First-principles data

Ta2CN in Cmc21, O substituting for N, 1 in 8 by DFT (r2SCAN) → substitutional energy -1.91 eV
Nb5Te4 (101) in I4/m, tetragonal, 13.7 Å film by DFT (r2SCAN) → average distance from each atom to its closest neighbor 2.782 angstrom, film thickness measured between the outermost atomic centers 12.99 angstrom, shortest interatomic distance 2.681 angstrom
YAg5Al7 in C2, Cd substituting for Al (next to 6 Ag, 7 Al and 1 Y), 1 in 14 by DFT (r2SCAN) → electronic density of states near the Fermi level (within about 0.4 eV) 0.240 states/eV per atom
ordered Ga0.25Al0.75As in P3m1, trigonal, v(Al)^{×} center (site 5 of 6), 64-atom cell, from the pure elements by DFT (PBEsol) → formation enthalpy 3.79 eV
strontium tungstate in C2/c, monoclinic, Lu(Sr) center, 1 in 4 by DFT (PBEsol) (remark: doubtful: the cell isn't fully relaxed) → substitutional energy 1.00 eV
ordered BaIn0.5Ga3.5 in P-4m2, tetragonal, O(i)^{×} center, 30-atom cell, from the pure elements by DFT (r2SCAN) → formation enthalpy -2.95 eV
Cd2ZnSSe2 in P3m1, trigonal by optPBE-vdW → theoretical minimum direct energy gap 0.712 eV
Ba2MgO3 in C2/c, monoclinic by hybrid DFT (HSE06) → formation energy -2.61 eV per atom
Mg6In2N in Fm-3m, (111) surface, 5.1 Å film by PET-MAD-S 1.6 (machine-learned potential) → surface energy 0.65 J/m^2
trigonal lithium hexafluorozirconate (11-20), 10.0 Å film by HISS → theoretical E_gap 9.19 eV
Ru5Rh7 in P2/m, monoclinic, He(i)^{×} center, 24-atom cell, Ru-rich by DFT (PBEsol) → formation enthalpy 5.18 eV
YScN2 in C2/m, monoclinic, v(N)^{×} center (next to 1 Sc and 5 Y), 32-atom cell, from the pure elements by DFT (PBEsol) → formation enthalpy 3.35 eV
BaIrAs2 in Cmcm, orthorhombic by hybrid DFT (HSE06) → electronic density of states near the Fermi level (within about 0.2 eV) 0.297 states/eV per atom
ZrOTe in P4/nmm, sheet, 2 layers by HISS+SOC → me* 0.93 mₑ
NbOBr2 in C2, sheet, 1 layer by MACE-MPA-0+D3(BJ) (machine-learned potential) → formation energy -1.72 eV per atom
Hf3TiN2 in Amm2, neutral N vacancy (next to 4 Hf and 2 Ti), 24-atom cell, from the pure elements by DFT (r2SCAN) → formation enthalpy 4.29 eV
Mg2ZnO3 in Cmc21 by hybrid DFT (HSE06) → volume per atom 11.9 Å3/atom
Ti9ZnIn2 in P4/mmm, tetragonal, v(Ti)^{×} center (site 3 of 4), 24-atom cell by HISS → electronic density of states near the Fermi level (within about 0.4 eV) 0.773 states/eV per atom
Cd4MgZnS6 in P1, triclinic by PET-OMat-S (machine-learned potential) → bulk modulus B 56 GPa
K2Ni3Se4 in Fddd, orthorhombic by PET-OMat-S (machine-learned potential) → volume per atom 24.0 Å3/atom
W4MoC5 in P-6m2 by DFT-LDA → formation energy -0.26 eV per atom
Y4Cu2ZnGa in R-3m, rhombohedral, Ge(Ga) center, 1 in 4 by hybrid DFT (HSE06) → electronic density of states near the Fermi level (within about 0.4 eV) 0.538 states/eV per atom
Mg2Hg2Te3Se in Pm, monoclinic by PET-OMAD-S (machine-learned potential) → formation energy -0.54 eV per atom
RbK7H2Cl2Br4 in Cm, monoclinic by DFT (r2SCAN) (remark: doubtful: two programs disagree under PBEsol) → orientationally averaged effective hole mass (harmonic average) 5.104 mₑ